Simulation summary

## NbMo3N4 in P-3m1, at the lattice parameters of HfMo3N4
PBE results
density of states within about 0.2 eV of the Fermi level: 0.473 states/eV per atom

## CoNiGeSi in P21, +2% biaxial strain in the (001) plane, other dimensions held
revPBE results
density of states within about 0.2 eV of the Fermi level: 0.524 states/eV per atom

## MnFeP2 in Pmn21, +6.75% shear strain between [001] and [100]
PBEsol results
density of states within about 0.2 eV of the Fermi level: 0.629 states/eV per atom
spin polarisation near the Fermi level: -49.74 %
largest spin moment on one atom: 0.734 μB
energy relative to the unstrained cell: 25.00 meV/atom
shear stress: 10.60 GPa

## NbMoN2 in P-6m2
r2SCAN results
density of states within about 0.2 eV of the Fermi level: 0.457 states/eV per atom
mean Fermi velocity: 4.001 10⁵ m/s

## Mn2Ni4MgGa in R-3m
vdW-DF-cx results
density of states within about 0.2 eV of the Fermi level: 0.714 states/eV per atom
spin polarisation near the Fermi level: -34.90 %
largest spin moment on one atom: 3.376 μB

## α-Sr2CrO4 in I4/mmm
PBE results
density of states within about 0.2 eV of the Fermi level: 0.404 states/eV per atom
spin polarisation near the Fermi level: 98.34 %
largest spin moment on one atom: 1.852 μB

## C11b Cr2Al in I4/mmm, +2% axial strain along [110] at fixed cross-section
PBE results
density of states within about 0.2 eV of the Fermi level: 0.886 states/eV per atom
mean Fermi velocity: 2.608 10⁵ m/s
energy relative to the unstrained cell: 5.116 meV/atom
uniaxial stress, positive in tension: 6.684 GPa

## GeSb2Se2Te2 in R-3m, -3% biaxial strain in the (0001) plane
LDA results
density of states within about 0.2 eV of the Fermi level: 0.236 states/eV per atom
energy relative to the unstrained cell: 9.952 meV/atom
mean in-plane stress, positive in tension: -1.786 GPa

## CsBaSb4 in Pm, -0.5% (100) biaxial strain
revPBE+D3(BJ) results
density of states within about 0.2 eV of the Fermi level: 0.281 states/eV per atom
energy relative to the unstrained cell: 0.161 meV/atom
mean in-plane stress, positive in tension: -0.166 GPa

## CuIn2 in P-3m1, under 2 GPa pressure
PBEsol results
density of states within about 0.2 eV of the Fermi level: 0.321 states/eV per atom
mean Fermi velocity: 11.23 10⁵ m/s

## Sn2Ge5Pb in P3m1
PBE results
density of states within about 0.2 eV of the Fermi level: 0.233 states/eV per atom

## LaY in R-3m
PBE results
remark: doubtful
density of states within about 0.2 eV of the Fermi level: 1.292 states/eV per atom

## IrCoAl2 in P4/mmm
LDA results
density of states within about 0.2 eV of the Fermi level: 0.351 states/eV per atom
mean Fermi velocity: 3.553 10⁵ m/s
largest spin moment on one atom: 0.000 μB

## ScNiZn2 in Fm-3m, on the lattice of TiNiZn2
PBEsol results
density of states within about 0.2 eV of the Fermi level: 0.419 states/eV per atom
mean Fermi velocity: 5.331 10⁵ m/s
largest spin moment on one atom: 0.000 μB

## NiO, sheet, uniaxial strain ε_yy = -2.4%, y in-plane and ⊥ shortest lattice vector
PBEsol results
density of states within about 0.2 eV of the Fermi level: 0.750 states/eV per atom
spin polarisation near the Fermi level: -30.04 %
largest spin moment on one atom: 0.781 μB
energy relative to the unstrained cell: 8.382 meV/atom
uniaxial stress, positive in tension: -2.893 N/m

## Pt2GeSi in Pmc21
PBE results
density of states within about 0.2 eV of the Fermi level: 0.246 states/eV per atom

## P in Cmce, +0.8% biaxial strain in the (010) plane
LDA results
density of states within about 0.2 eV of the Fermi level: 0.049 states/eV per atom

## Ag3CuNi2Sn2 in Amm2
WC results
remark: doubtful
density of states within about 0.2 eV of the Fermi level: 0.450 states/eV per atom

## TiPtNi2Si4 in Pm
TPSS results
density of states within about 0.2 eV of the Fermi level: 0.467 states/eV per atom

## ZrNb2MoN4 in Cm
PBE results
density of states within about 0.2 eV of the Fermi level: 0.322 states/eV per atom

## AgCuIn2 in Pmm2, under 16 GPa pressure
WC results
density of states within about 0.2 eV of the Fermi level: 0.243 states/eV per atom
mean Fermi velocity: 9.693 10⁵ m/s

## ZrTa2Nb2N5 in R3m
PBE results
remark: doubtful
density of states within about 0.2 eV of the Fermi level: 0.457 states/eV per atom

## ScTaNb2Mn2 in Imm2, under 5 GPa pressure
PBEsol results
density of states within about 0.2 eV of the Fermi level: 0.721 states/eV per atom

## GaAlNAs in Pmm2, +5.4% [001]/[100] shear strain
LDA results
density of states within about 0.2 eV of the Fermi level: 0.152 states/eV per atom
mean Fermi velocity: 4.296 10⁵ m/s
energy relative to the unstrained cell: 10.96 meV/atom
shear stress: 4.137 GPa

## MoSnS4, sheet
PBE results
density of states within about 0.2 eV of the Fermi level: 0.376 states/eV per atom

## Li3Mg in Fm-3m
PBE+D4 results
density of states within about 0.2 eV of the Fermi level: 0.507 states/eV per atom
mean Fermi velocity: 7.922 10⁵ m/s
shear modulus (Hill average): 7.70 GPa
Young's modulus (Hill average): 20.67 GPa
elastic constant C11: 24.78 GPa
elastic constant C12: 20.31 GPa

## LuS2 in P4/nmm
r2SCAN results
density of states within about 0.2 eV of the Fermi level: 0.127 states/eV per atom

## WAs in I41md, on the lattice of TaAs
PBE results
density of states within about 0.2 eV of the Fermi level: 0.680 states/eV per atom
mean Fermi velocity: 3.831 10⁵ m/s

## NbSe2, sheet
r2SCAN results
density of states within about 0.2 eV of the Fermi level: 0.669 states/eV per atom

## Cu2ZnSnO4 in P4mm, under 4 GPa pressure
r2SCAN results
density of states within about 0.2 eV of the Fermi level: 0.254 states/eV per atom

## CaHfRu4Ge4 in C2/m, +2.4% [001]/[010] shear strain
PBE results
density of states within about 0.2 eV of the Fermi level: 0.537 states/eV per atom
energy relative to the unstrained cell: 2.413 meV/atom
shear stress: 1.835 GPa

## CoAuSn8 in C222, -3% uniaxial strain along [100]
WC results
density of states within about 0.2 eV of the Fermi level: 0.406 states/eV per atom